(100) RhCoBaGe2 surface (I-4m2), 4.1 Å film
functional: r2SCAN
surface energy: 1.2 J/m2

ZnRuMnV (F-43m), Zn-site Hg, 1 in 8
functional: PET-OMat-S (machine-learned potential)
substitution energy: 1.7 eV

D03 AlCu3, Al-site Pd, 12.5% Pd
functional: PBEsol
density of states within about 0.4 eV of the Fermi level: 0.272 states/eV per atom

(001) VCa3N3 surface (Cmcm), 7.5 Å film
functional: PBEsol
remark: doubtful: the gap is so narrow that the bands may be crossed or inverted
computed band gap: 0.1 eV

Rb2AsP2 (Fmmm), neutral As vacancy defect, 30-atom cell
functional: r2SCAN+D4
net spin moment of the cell: 1 μB
largest spin moment on one atom: 0.135 μB

In2Po5 (C2/m)
functional: rVV10
bulk modulus: 24 GPa

CaPd4Sn2 (I4/mcm), (101) surface, 11.6 Å film
functional: r2SCAN
surface energy: 1.2 J/m2

(10-10) AlNi5 surface (P-62m), 11.2 Å film
functional: HISS
density of states within about 0.2 eV of the Fermi level: 0.232 states/eV per atom
spin polarisation near the Fermi level: -12.01 %
largest spin moment on one atom: 0.916 μB

Mg2C3 (Pnnm)
functional: DD-RSH-CAM
computed widest gap near the Fermi level: 2.932 eV
computed gap between filled and empty levels: 2.932 eV

(110) CuAu2Sc3 surface (P4/mmm), 4.7 Å film
functional: HSE12s
remark: doubtful: it includes the strain energy of another functional's geometry
surface energy: 1.3 J/m2

GaZn3Sr (I4mm), neutral Ga vacancy defect, 25-atom cell, from the pure elements
functional: WC
remark: doubtful: it includes the strain energy of another functional's geometry
formation energy: 2.0 eV

Pd5O8 (F-43m)
functional: MACE-MPA-0 (machine-learned potential)
volume: 13 Å³/atom

Sc3Y3MgSe8 (R-3m), neutral Sc-on-Se antisite (5-fold site), 30-atom cell, from the pure elements
functional: r2SCAN+SOC
remark: doubtful: it includes the strain energy of another functional's geometry
formation energy: 4.1 eV

(100) Pt3Ti surface (I4/mmm), 9.7 Å film
functional: HSE06
remark: doubtful: it includes the strain energy of another functional's geometry
surface energy: 2.5 J/m2

(11-20) Pd2BaGe surface (R-3m), 8.7 Å film
functional: r2SCAN
mean distance to the nearest neighbour: 2.701 Å
distance between the film's outermost nuclei: 7.138 Å
shortest distance between two atoms: 2.510 Å

(100) Al2CaTe4 surface (I422), 12.0 Å film
functional: sX-LDA
computed smallest direct gap: 2.046 eV